{"formula": "(CH3)2NNH2 on the (111) face of rhodium precovered by N,N′-dimethylacetamidinate at 2.5 per nm²", "case": "1.57 nm² cell, Me-amd: N,N'-dimethylacetamidinate", "xc": "optB88-vdW//rev-vdW-DF2", "remark": "the same calculation in rev-vdW-DF2 missed its lab check on clean surfaces; the clean surface's cell may differ in width", "change in adsorption energy from the clean surface (positive if weaker) [eV]": 0.61}
{"formula": "CH2OH_ad on the ruthenium (0001) facet already bearing Cp ligands at a surface density of 1.3 nm⁻²", "case": "1.59 nm² cell", "xc": "rev-vdW-DF2", "remark": "this method missed its lab check on clean surfaces; the clean surface's cell may differ in width", "change in adsorption energy from the clean surface (positive if weaker) [eV]": 0.05}
{"formula": "HCO_ad on the molybdenum (321) facet already bearing Cp ligands at a surface density of 2.4 nm⁻²", "case": "1.67 nm² cell", "xc": "RPBE//rev-vdW-DF2", "remark": "the same calculation in rev-vdW-DF2 missed its lab check on clean surfaces; the layer rearranges into a lower form than its reference; the clean surface's cell may differ in width", "change in adsorption energy from the clean surface (positive if weaker) [eV]": 0.24}
{"formula": "HCO* on hfac-precovered Ir(111) (1.9 hfac/nm²)", "case": "1.61 nm² cell, hfac: hexafluoroacetylacetonate", "xc": "optB88-vdW//rev-vdW-DF2", "remark": "the same calculation in rev-vdW-DF2 missed its lab check on clean surfaces; the clean surface's cell may differ in width", "change in adsorption energy from the clean surface (positive if weaker) [eV]": 0.04}